Computed values

Crystal, Space group, Case, Theory, Phonon frequency at which cumulative κ_lat reaches 50% of the total [cm⁻¹], Phonon frequency at which cumulative κ_lat reaches 90% of the total [cm⁻¹]
Ba5CrN5, C2/m, at 600 K, r2SCAN+rVV10, 30, 79
Ac₂O₂Se, "P-3m1, No. 164", at T = 300 K, DFT (r2SCAN), 56, 107
MgSeO₃, "Pnma, No. 62", at T = 600 K, DFT (r2SCAN), 83, 243
CaSnO₂S, "P4mm, No. 99", at T = 600 K, DFT (r2SCAN), 78, 296
Ca₂P₂Se₆, "R-3, No. 148", at T = 300 K, r2SCAN+rVV10, 36, 98
CoMn₃O₈, "R-3m, No. 166", at T = 300 K, r2SCAN+U+rVV10, 133, 279
La3WO6Cl3, P63/m, at 600 K, DFT (r2SCAN), 52, 353
beta-MnS, "F-43m, No. 216", at T = 300 K, DFT (r2SCAN), 48, 82
CaLa2B10O19, C2, at 600 K, DFT (r2SCAN), 71, 482
Ba₂MnS₃, "Pnma, No. 62", at T = 300 K, r2SCAN+rVV10, 38, 99
SrCa2SnSe4, P2/m, at 300 K, r2SCAN+rVV10, 45, 138
BaSrTa₂O₇, "Immm, No. 71", at T = 300 K, DFT (r2SCAN), 76, 303
AgCuSc₂O₄, "P-6m2, No. 187", at T = 600 K, DFT (r2SCAN), 104, 300
RbNa₅Be₈O₁₁, "P-1, No. 2", at T = 300 K, DFT (r2SCAN), 216, 585
CaGa₂O₄, "P2₁/c, No. 14", at T = 600 K, DFT (r2SCAN), 43, 223
Sr₃P₆O₆N₈, "P-3, No. 147", at T = 600 K, DFT (r2SCAN), 82, 658